an O vacancy near the interface of amorphous ZrO2 on amorphous Al2O3, 0.6 Å into the amorphous ZrO2 from interface 2, at a site bonded to 1 Al + 3 Zr / HISS (remark: one site in one model; a nearby site is lower; a lower state of another sort isn't counted; a lower structure may be missing; the same calculation in HSE06 missed its lab check) / E$_t$ − E$_v$ (+2/0), a-ZrO$_2$: 4.14 eV